Task: estimate the DD-PBE0 on HSE06 geometries result for the Sc_{Hf}–Si_{Hf} center in hafnium oxide (Pca2_1, orthorhombic) (charge -2, spin 1/2, about C1 symmetry) (remark: the electron may be partly the host's own).
Answer: net spin magnetization summed over all Hf sites 0.04 electrons, net spin magnetization summed over all O sites 0.35 electrons, net spin magnetization summed over all Sc sites 0.01 electrons and net spin magnetization summed over all Si sites 0.60 electrons

Q: What does r2SCAN on HSE06 geometries give for the Mn_{Hf} defect in ordered Hf0.5Zr0.5O2 (Pc, monoclinic) (polar orthorhombic phase, Hf and Zr in alternate (001) planes, charge 0, spin 3/2, about C1 symmetry)?
A: The net spin magnetization summed over all Hf sites is 0.01 electrons, the net spin magnetization summed over all Mn sites is 2.92 electrons, the net spin magnetization summed over all O sites is 0.04 electrons and the net spin magnetization summed over all Zr sites is 0.03 electrons.